Calculated properties

r2SCAN gives La2Ni2In [Cmmm] a permittivity at 633 nm (ε1) of -3.9 and a permittivity at 633 nm (ε2) of 21.

r2SCAN gives FeNi [Fd$\bar{3}$m, no. 227] a permittivity at 633 nm (ε1) of -4.2 and a permittivity at 633 nm (ε2) of 25.

r2SCAN gives Pd$_{2}$Au$_{2}$In$_{3}$ [Cmmm, no. 65] a permittivity at 633 nm (ε1) of -13 and a permittivity at 633 nm (ε2) of 12.

r2SCAN predicts that Y$_{2}$IrGe$_{2}$ [P4/mbm, no. 127] has a permittivity at 633 nm (ε1) of 11 and a permittivity at 633 nm (ε2) of 13.

r2SCAN gives SrAgZnSn2 [I-4m2] a permittivity at 633 nm (ε1) of 3.1 and a permittivity at 633 nm (ε2) of 17.

r2SCAN predicts that Zr7Bi2 [P-62m] has a permittivity at 633 nm (ε1) of -1.5 and a permittivity at 633 nm (ε2) of 24.

r2SCAN predicts that Ba$_{3}$AuIn [Fmmm, no. 69] has a permittivity at 633 nm (ε1) of -3.0 and a permittivity at 633 nm (ε2) of 11.

r2SCAN gives Sn2TaNbS4 [P-6m2] a permittivity at 633 nm (ε1) of 0.15 and a permittivity at 633 nm (ε2) of 9.9.

r2SCAN predicts that Pt$_{5}$Cu$_{4}$Ga [P4/mmm, no. 123] has a permittivity at 633 nm (ε1) of -6.1 and a permittivity at 633 nm (ε2) of 16.

r2SCAN predicts that Y$_{2}$Pd$_{3}$AgGa$_{4}$ [P$\bar{4}$m2, no. 115] has a permittivity at 633 nm (ε1) of -9.0 and a permittivity at 633 nm (ε2) of 9.7.

r2SCAN predicts that MoPt2-type VPt$_{2}$ has a permittivity at 633 nm (ε1) of 6.2 and a permittivity at 633 nm (ε2) of 40.

r2SCAN gives Sc$_{3}$Cu$_{4}$Ga$_{2}$ [P$\bar{3}$m1, no. 164] a permittivity at 633 nm (ε1) of -3.0 and a permittivity at 633 nm (ε2) of 16.

r2SCAN gives Ca$_{3}$NiZn$_{3}$ [C2/m, no. 12] a permittivity at 633 nm (ε1) of -8.9 and a permittivity at 633 nm (ε2) of 12.

r2SCAN predicts that RuZn$_{15}$ [P$\bar{6}$m2, no. 187] has a permittivity at 633 nm (ε1) of 3.0 and a permittivity at 633 nm (ε2) of 27.

r2SCAN predicts that Mg$_{4}$InSn$_{5}$ [P4/mmm, no. 123] has a permittivity at 633 nm (ε1) of -23 and a permittivity at 633 nm (ε2) of 27.

r2SCAN predicts that Ti$_{2}$C [Pnma, no. 62] has a permittivity at 633 nm (ε1) of 3.6 and a permittivity at 633 nm (ε2) of 13.

r2SCAN gives Ti$_{2}$Pd$_{5}$Cu [I4/mmm, no. 139] a permittivity at 633 nm (ε1) of 1.5 and a permittivity at 633 nm (ε2) of 48.

r2SCAN gives Na2MgCrH6 [P4/mmm] a permittivity at 633 nm (ε1) of 1.7 and a permittivity at 633 nm (ε2) of 0.49.

r2SCAN+rVV10 predicts that Y$_{2}$Au$_{2}$Bi [P4/mbm, no. 127] has a permittivity at 633 nm (ε1) of -6.7 and a permittivity at 633 nm (ε2) of 21.

r2SCAN predicts that LaCoRuB$_{2}$ [I$\bar{4}$m2, no. 119] has a permittivity at 633 nm (ε1) of 5.2 and a permittivity at 633 nm (ε2) of 18.

r2SCAN predicts that Pd$_{12}$ZnBi$_{3}$ [P4/mmm, no. 123] has a permittivity at 633 nm (ε1) of -2.7 and a permittivity at 633 nm (ε2) of 39.

r2SCAN predicts that Sr$_{2}$MgAg$_{3}$Zn$_{4}$ [P$\bar{4}$m2, no. 115] has a permittivity at 633 nm (ε1) of -17 and a permittivity at 633 nm (ε2) of 9.2.

r2SCAN predicts that Tm$_{2}$Ni$_{3}$Si$_{5}$ [Ibam, no. 72] has a permittivity at 633 nm (ε1) of 3.9 and a permittivity at 633 nm (ε2) of 17.

r2SCAN gives V$_{12}$Al$_{3}$C$_{8}$ [P6$_{3}$/mcm, no. 193] a permittivity at 633 nm (ε1) of 4.5 and a permittivity at 633 nm (ε2) of 24.